compound & space group & functional & result \\
\hline
tetragonal K2CuMnCl6 & P4/m & r²SCAN+rVV10 & mass per unit volume 2.99 g/cm3; cohesive energy per atom 3.42 eV per atom; DOS at E_F 0.164 per eV per atom \\
SrCdHf2O6 & Pmn21 & DFT-r2SCAN & mass per unit volume 8.30 g/cm3; energy above the convex hull of competing phases 29 meV atom⁻¹; cohesive energy per atom 6.45 eV per atom \\